DFT results

According to transition-state theory on rev-vdW-DF2//r2SCAN+rVV10 (no better than guessing on published processes), the initial uptake of methylsilane with no inhibitor on Si(110), with one H on each top Si atom versus amorphous SiO2 with 4.1 OH per nm² (P_prec = 10 Pa) (remark: this method missed its lab check on sticking probabilities; first steps on ideal surfaces, not a film's selectivity; one patch of a glass that a learned potential made; the slab has a lower form; this approach missed its lab check on selectivity; uptake on H-terminated Si(110) may be too low) has a log10 of the uptake rate on H-terminated Si(110) over that on SiO2 (400 °C) of -8.0, a log10 of the uptake rate on H-terminated Si(110) over that on SiO2 (500 °C) of -6.7 and a log10 of the uptake rate on H-terminated Si(110) over that on SiO2 (600 °C) of -5.8.